MACE-MPA-0 (machine-learned potential) run on CaO6Sr5 in C2/m, -3% (010) biaxial strain, out-of-plane dimension fixed finished: E_strain = 22.18 meV/atom, mean in-plane normal stress in the tension-positive convention = -7.518 GPa
GGA-PBEsol run on Co8GaNiTi2 in P3m1 finished: magnetic moment = 0.6 μB/atom
rSCAN run on ZnTiN2 in Pna21 (remark: doubtful: it includes the strain energy of another functional's geometry) finished: E_form = -1.1 eV/atom
MS0 run on Ti2Mo in C2/m finished: theoretical band-gap energy = 0.0 eV
GGA-PBEsol run on Y2Cu2S in P-6m2 finished: volume per atom = 20 A^3/atom
DD-RSH-CAM run on Cs4Rb4ZnHgBi4 in C2/m, at 0.5 GPa finished: theoretical band-gap energy = 1.4 eV
GGA-PBEsol run on BiNa5O5 in C2/m finished: theoretical smallest valence-to-conduction band gap at the same k-point = 1.198 eV
OFR2 run on BaHfP2 in R-3m finished: volume per atom = 24 A^3/atom
r²SCAN run on ordered Sn0.5Ge0.5Te2 in P-42c (remark: doubtful: it relaxed to a cell whose proportions differ from the given one's by over 8%) finished: lowest zone-centre optic mode frequency (negative when imaginary) = 33.63 cm⁻¹
r2SCAN+D3(BJ) run on SrAl2P2 in P63/mmc finished: average electron effective mass = 0.40 m0
r²SCAN run on ordered Mg0.5Zn1.5PbTe3 in P3m1 finished: volume per atom = 35 A^3/atom
GGA-PBEsol run on Al2Co5Fe in I4/mmm finished: E_form = -0.3 eV/atom
vdW-DF-C09 run on Ag3KS2 in R-3m finished: E_form = -0.4 eV/atom
GGA-PBEsol run on CoSi2TaZr in I-4m2 finished: E_form = -0.5 eV/atom
GGA-PBEsol run on Ti3Ru2Fe in P4/mmm finished: volume per atom = 14 A^3/atom
rev-vdW-DF2 run on A7 P, uniaxially strained by +1% along [1-100], zero transverse strain finished: electronic density of states near the Fermi level (within about 0.2 eV) = 0.132 states/eV per atom, E_strain = 0.800 meV/atom, σ_uniaxial (tensile > 0) = 1.655 GPa
r²SCAN run on ordered ZnS0.6Se0.4 in R3m, -0.75% strain applied along the [0001] axis finished: cell parameter a = 3.892 Å, lattice parameter c = 47.36 Å, density ρ = 4.659 g cm⁻³, mean nearest-neighbour (NN) spacing = 2.357 Å, minimum first-shell distance around Se = 2.412 Å, maximum distance from Se to its first-shell neighbors = 2.450 Å
GGA-PBEsol run on Rh4AuSn3 in P4/mmm finished: E_form = -0.3 eV/atom
HSE run on Cl3Lu in P6_3/m finished: theoretical band-gap energy = 5.2 eV
rev-vdW-DF2 run on B2Ta3 in P4/mbm finished: volume per atom = 13 A^3/atom
N12 run on Al3Bi2P3S3 in Pmm2 finished: E_form = -0.3 eV/atom
mTASK run on FeIr2W in P4/mmm, lattice parameters set to NbFeIr2 values finished: magnetic moment = 0.5 μB/atom
HSE run on Ag2O2PtSe2Sr2 in I4/mmm (remark: doubtful) finished: theoretical smallest valence-to-conduction band gap at the same k-point = 0.563 eV
HSE run on InPd2Pt6 in Imm2, (100) plane strained biaxially by +2.25% finished: theoretical band-gap energy = 0.0 eV
TM run on PtTaNbTe6 in Cm, +3% biaxial strain in the (001) plane finished: theoretical band-gap energy = 0.0 eV
SevenNet-0 (machine-learned potential) run on SiSm2Zn in P4/mmm finished: bulk elastic modulus = 61 GPa
GGA-PBEsol run on NbO5Ta in Cm, [001], [010] shear strain component = +4.5% finished: E_strain = 2.218 meV/atom, shear stress = 0.890 GPa
HSE run on ordered Mg0.5Hg0.5SnP2 in I-4 finished: theoretical band-gap energy = 1.4 eV
GGA-PBEsol run on CdCu2Se4Si in I-42m finished: polycrystalline shear wave velocity = 2.142 km s⁻¹, ΘD (elastic) = 255.4 K
EAM (force field) run on Cu7Ni3 in C2/m (remark: without LO-TO splitting) finished: highest-frequency Γ mode without LO–TO splitting = 266 cm⁻¹
GGA-PBEsol run on Al8Cu4Np in I4/mmm, (001) plane strained biaxially by +4.5% finished: E_strain = 40.88 meV/atom, mean in-plane normal stress in the tension-positive convention = 8.764 GPa
GGA-PBEsol run on MgPb3S3Se in R3m, (0001) plane strained biaxially by +3% finished: theoretical smallest valence-to-conduction band gap at the same k-point = 0.408 eV